Computed values

Q: What does rev-vdW-DF2 give for the reaction Cu(P(CH3)3)(Cp)* → Cu(P(CH3)3)* + (Cp)* on Al-terminated θ-CuAl2(001) precovered with 2.7 CH3CH(CH2)CH3 per nm² (1.83 nm² cell) (remark: this method missed its lab check on clean surfaces' barriers; the surface itself rearranges; a bond is so stretched that an adsorbate may be little more than its pieces; the layer rearranges into a higher form than its reference, and a lower one may exist; the saddle has no imaginary mode on a rigid slab; the search may have missed a lower arrangement of the layer)?
A: The activation barrier from the adsorbed reactant is 0.17 eV.

Task: estimate the harmonic transition-state theory on r2SCAN+rVV10//rev-vdW-DF2 result for H loss from SiH₄* to give SiH₃* and H* on the Si-terminated (101̄2) facet of TaSi₂ already carrying 6.5 I adatoms per nm² (1.53 nm² cell) (remark: the same calculation in rev-vdW-DF2 missed its lab check on clean surfaces' barriers; the surface itself rearranges; an adsorbed state may be short-lived; the barrier may be far too high, as the path may not begin at the reactant's lowest pose; the layer rearranges into a higher form than its reference, and a lower one may exist; the search may have missed a lower arrangement of the layer; getting through the layer probably has a higher barrier).
Answer: log10 of the forward rate constant in s⁻¹ (200 °C) -0.1, log10 of the forward rate constant in s⁻¹ (300 °C) 1.6 and log10 of the forward rate constant in s⁻¹ (400 °C) 2.8

Task: estimate the RPBE result for a near-interface Si dangling bond with three Si back-bonds at Al₂O₃/Si(001) (0.5 Å into the Si from interface 2, the lower (001) face of Si against Al2O3, total charge 0, reaction: Si• + NH3 → Si-NH2 + H) (remark: one path at one site in one model; the bonds that change differ from those named; no saddle lies above both ends; not checked against measurements).
Answer: energy of the transition state relative to the neutral dangling bond alone and NH3 in the gas 1.26 eV

Q: What does HISS give for a N-for-O substitution adjacent to a missing Ga atom (N_O–v_Ga) in monoclinic gallium(III) oxide (on the Ga site with 4 O neighbours at a mean 1.84 Å and the O site with 3 Ga neighbours at a mean 1.87 Å, net spin 2 μB at charge 0 and 1 μB at charge -1) (remark: one charge is never the lowest (negative U); the host also self-traps holes; such values missed their lab check)?
A: The emission width at 0 K (hole capture at charge -1) is 0.56 eV.

Task: estimate the PBE0-D3(BJ)//ωB97X-D3(BJ) result for the formation of Mo(NH₂)₂I₄ from MoI₄ and N₂H₄ by gas-phase oxidative addition (remark: the same calculation in ωB97M-V missed its lab check on activation energies; DFT didn't confirm the whole path; spin-contaminated).
Answer: transition-state enthalpy at 298 K (relative to the separated reactants, singlet path, step 1 of 2) -8.2 kJ/mol

Q: What does PBEsol give for Hf/β-Si₃N₄(0001) (single adatom, clean surface) (remark: the same calculation in r2SCAN+rVV10 missed its lab check on metal adatoms; the adatom is metastable, as it's lower once it enters or rearranges the surface; the surface is metastable, as it has a lower form)?
A: The adsorption energy from the free atom (negative if bound) is -8.746 eV.

Task: estimate the BEEF-vdW on rev-vdW-DF2 geometries result for an ordered monolayer of the amine C6H7N (R-NH2 → RNH2*, R = phenyl) on clean W(110) (remark: not checked against measurements; a small difference, which magnifies errors; at one density or more, a ring has leant over, and binds through its carbons).
Answer: reaction energy per added molecule (on going from 3.54 to 4.04 per nm², negative if favourable) -0.7 eV

Q: What does r2SCAN+rVV10//rev-vdW-DF2 give for the reaction SiH3CH3* → CH3* + SiH3* on Ni-terminated δ-Ni2Si(100) (axes b < a < c) precovered with 5.7 Cl per nm² (1.05 nm² cell) (remark: the same calculation in rev-vdW-DF2 missed its lab check on clean surfaces' barriers; the layer rearranges into a higher form than its reference, and a lower one may exist; the barrier may be too low, as DFT didn't follow the whole path; the clean surface's value is doubtful)?
A: The energy of the transition state less that on the clean surface, both relative to the gas is 0.82 eV.